Crystal; Case; Functional; Remark; q (E_VBM ≤ EF ≤ E_CBM, GaAs) [e]
ordinary As-As bond with 2 additional hydrogen atoms close to the interface between an Al2O3 overlayer and As-terminated GaAs(001); 1.0 Å into the GaAs from interface 1, the upper As-terminated (001) face of GaAs against Al2O3; r2SCAN meta-GGA; "one site in one model; shallow levels aren't counted"; 0.00
a Ga dangling bond (backed by three As) with added OH near the interface of HfO2 on GaAs(110); 0.9 Å into the GaAs from interface 2, the lower (110) face of GaAs against HfO2; r2SCAN meta-GGA; "one site in one model; shallow levels aren't counted; a lower structure may be missing; the passivant also bonds to other atoms"; 0.00